DFT results

trinickel aluminide [Pm-3m, no. 221], aluminum atoms randomly occupying nickel lattice sites, defect site fraction 2.9/100 overall, 4% on Ni sites, spin-polarized with FM initial guess by PBEsol -> shortest distance from Al to the nearest Al 2.55 Å, shortest distance from Al to the nearest Ni 2.36 Å, shortest distance from Ni to the nearest Ni 2.42 Å
non-crystalline Ru48Al12N40, quenched from the melt by PBEsol (remark: some light atoms bonded to each other; not fully relaxed; a learned potential made the glass) -> shortest distance from Al to the nearest Al 2.54 Å, shortest distance from Al to the nearest N 1.80 Å, shortest distance from Al to the nearest Ru 2.41 Å, shortest distance from N to the nearest N 1.14 Å, shortest distance from N to the nearest Ru 1.80 Å, shortest distance from Ru to the nearest Ru 2.38 Å